First-principles data

* orthorhombic Ni2TaB4 (Immm), at 3 GPa: HSE03 calculated band gap 0.00 eV
* monoclinic C5H13Cl3N2Cd (P2_1): r2SCAN+D3(BJ) average volume per atom 11.3 Å^3/atom
* Nb3Fe8Zn (P3m1): PBEsol (remark: not the ground state) ΔHf -0.17 eV/atom
* rhombohedral SnLa2SrO6 (R-3): r2SCAN calculated band gap 4.40 eV
* orthorhombic SnCdCu2Se3Te (Ama2): PET-OMAD-S (machine-learned potential) polycrystalline shear modulus in the Voigt-Reuss-Hill approximation 18.50 GPa, Hill Young's modulus EH 49.93 GPa, max. Γ phonon freq. (computed cell) 217.3 cm⁻¹, configurational energy (Cm ordering taken as zero) 6.817 meV per atom, ν_VRH 0.350, aggregate compressional wave velocity VP 3.675 km/s
* monoclinic Ge3Si (C2/m), +0.5% uniaxial strain along [100]: PBEsol average volume per atom 22.2 Å^3/atom
* orthorhombic Ca4SSe3 (Cmmm): TM calculated direct gap Eg,dir 2.149 eV
* monoclinic AgCuY2Se4 (C2/m), C2/m order with 100% unlike pairs: PBEsol electron effective mass 0.39 mₑ
* NbW3S2Se6 (P-6m2): HSE06+D3(BJ) DOS within ~0.4 eV of EF 0.147 states/eV per atom
* tetragonal CoNb8 (I4/mmm): MACE-MPA-0 (machine-learned potential) average volume per atom 17.3 Å^3/atom
* cubic Cu2Ge (Fm-3m): HSE06 (remark: doubtful: it includes the strain energy of another functional's geometry) ΔHf 0.17 eV/atom
* tetragonal Ga2TeS (P4/mmm), at 2 GPa: r2SCAN lattice parameter along the a axis 3.907 Å, c lattice constant 5.534 Å, density 5.881 g/cm3, mean NN distance 2.762 Å, shortest S–neighbor distance in the first coordination shell 2.762 Å, d_max from S to its first coordination shell 2.767 Å